Computed values

According to binary-encounter-Bethe (BEB) theory on G0W0 levels//ωB97X-D3(BJ), gaseous AgCl(CNMe) (name: chloro(methyl isocyanide)silver) (remark: not checked against measurements) has a total electron-impact ionization cross section at 70 eV of 16.2 Å², a total electron-impact ionization cross section at 100 eV of 15.8 Å², a total electron-impact ionization cross section at 200 eV of 12.8 Å², a total electron-impact ionization cross section at 500 eV of 7.72 Å² and a total electron-impact ionization cross section at 1000 eV of 4.73 Å².

According to r2SCAN with half a core hole, an O atom (neighbours Zn at 1.98 Å (which has 4 O), In at 2.13 Å (4 O), In at 2.14 Å (6 O), In at 2.23 Å (6 O)) in amorphous indium zinc oxide with an atomic In:Zn ratio of 5:1 (defect-free, quenched sample 4, 1 eV broadening, energy scale calibrated to ZnO's measured peak) (remark: not checked against measurements; a learned potential made the glass) has a peak cross-section of the O K-edge absorption (the only peak) of 1.23 Mb.